compound & system & functional & remark & result \\
\hline
pair of neutral Cl and Cu atoms in vacuum & lowest-energy electronic solution found, vs. two non-interacting atoms & scalar-relativistic Hartree-Fock & not checked against measurements & potential energy of interaction with the atoms 1.8 Å apart -1.190 eV \\
pair of neutral K and Co atoms in vacuum & lowest-energy electronic solution found, vs. two non-interacting atoms & scalar-relativistic MP2 & not checked against measurements & potential energy of interaction with the atoms 0.5 Å apart 982.3 eV; potential energy of interaction with the atoms 0.6 Å apart 529.4 eV; potential energy of interaction with the atoms 0.7 Å apart 286.2 eV; potential energy of interaction with the atoms 0.8 Å apart 162.7 eV; potential energy of interaction with the atoms 0.9 Å apart 97.00 eV; potential energy of interaction with the atoms 1 Å apart 59.43 eV \\
pair of neutral Al and Mn atoms in vacuum & lowest-energy electronic solution found, vs. two non-interacting atoms & scalar-relativistic LDA & not checked against measurements & potential energy of interaction with the atoms 0.15 Å apart 11062.9 eV; potential energy of interaction with the atoms 0.2 Å apart 6311.6 eV; potential energy of interaction with the atoms 0.25 Å apart 4002.2 eV; potential energy of interaction with the atoms 0.3 Å apart 2692.7 eV; potential energy of interaction with the atoms 0.35 Å apart 1817.0 eV; potential energy of interaction with the atoms 0.4 Å apart 1260.4 eV \\
pair of neutral Sc and Nb atoms in vacuum & lowest-energy electronic solution found, vs. two non-interacting atoms & scalar-relativistic Hartree-Fock & not checked against measurements & potential energy of interaction with the atoms 0.25 Å apart 9079.4 eV; potential energy of interaction with the atoms 0.3 Å apart 6019.7 eV; potential energy of interaction with the atoms 0.35 Å apart 4128.8 eV; potential energy of interaction with the atoms 0.4 Å apart 2848.9 eV; potential energy of interaction with the atoms 0.45 Å apart 2040.1 eV; potential energy of interaction with the atoms 0.5 Å apart 1507.0 eV \\